Computed values

Compound & Space group & Case & Theory & Result \\
\hline
PtGaSi & Pnma & - & PBE & theoretical density 9.48 g/cc; energy above the convex hull of competing phases -21 meV/atom; cohesive energy 4.77 eV per atom; DOS at E$_{F}$ 0.35 per eV per atom \\
monoclinic MoKRbO$_{4}$ & C2/m, monoclinic & - & r2SCAN & theoretical density 3.53 g/cc; energy above the convex hull of competing phases 6 meV/atom; cohesive energy 4.93 eV per atom \\
orthorhombic PtCaBa & Pnma, orthorhombic & non-spin-polarized & r2SCAN & theoretical density 6.06 g/cc; cohesive energy 3.97 eV per atom; DOS at E$_{F}$ 0.221 per eV per atom \\
Sr4Cu3Hg & P-6m2 & - & r2SCAN & theoretical density 4.60 g/cc; cohesive energy 2.56 eV per atom \\
trigonal SrLi$_{2}$SiO$_{4}$ & P3$_{1}$21, trigonal & - & r2SCAN & theoretical density 3.56 g/cc; energy above the convex hull of competing phases -20 meV/atom; cohesive energy 5.52 eV per atom \\
Na4Al3Ti3O12Cl & P-43n & - & r2SCAN & theoretical density 2.32 g/cc; energy above the convex hull of competing phases 37 meV/atom; cohesive energy 5.74 eV per atom \\
half-Heusler HfCoSb & F-43m & - & r2SCAN & theoretical density 10.89 g/cc; energy above the convex hull of competing phases -258 meV/atom; cohesive energy 5.24 eV per atom \\
monoclinic HfLuO$_{3}$F & P2$_{1}$, monoclinic & - & r2SCAN & theoretical density 9.53 g/cc; energy above the convex hull of competing phases 44 meV/atom; cohesive energy 7.28 eV per atom \\